Simulation summary

When a ruthenium dopant on an aluminum site in alpha-aluminum oxide (charge -2, spin 1/2, about C1 symmetry, nucleus: Ru with 6 O at 2.10 to 2.30 Å, part of the defect and with the most spin) is calculated with hybrid DFT (HSE06) (remark: not checked against measurements; this charge is never the stable one), the e²Qq/h for ¹⁰¹Ru is -156 MHz and the η_Q is 0.06.
When a substitutional ruthenium dopant in diamond-cubic germanium (Fd-3m) (at the measured lattice, charge -1, spin 1/2, about C3v symmetry, nucleus: Ru with 4 Ge at 2.34 to 2.37 Å, part of the defect and with the most spin) is calculated with r2SCAN on HSE06 geometries (remark: not checked against measurements; sensitive to the k-mesh; rough, as it's sensitive to the k-mesh), the e²Qq/h for ¹⁰¹Ru is -109 MHz.